r²SCAN run on Pb6STe5 (space group C2/m), under biaxial strain of +2% in the (010) plane finished: longest S–neighbour distance in the first coordination sphere = 3.151 Å, (010) out-of-plane strain = -1.373 %
r²SCAN run on Mg3Cd3Se4Te2 (space group P3m1) finished: softest optical mode frequency at q = 0 (negative if unstable) = 20.16 1/cm
optB88-vdW run on sodium calcium iridium hydride NaCaIrH6 (space group P42/mmc) (remark: doubtful) finished: m_e* = 0.55 m_e
HSE06 run on intermetallic Hf2NbGa2 (space group P4/mbm) finished: mean atomic volume = 18.4 Å^3/atom